{"formula": "cubic germanium(II) selenide", "measured": "GeSe (Pnma): formation enthalpy -50.3 kJ/mol (298.15 K)", "xc": "MACE-MPA-0 (machine-learned potential)", "remark": "doubtful: it includes the strain energy of another functional's geometry", "formation enthalpy [eV per atom]": -0.2}
{"formula": "monoclinic HfPtSe4", "sg": "C2/m, #12", "case": "+2.4% biaxial strain in the (100) plane", "xc": "LDA", "computed band gap Eg [eV]": 0.0}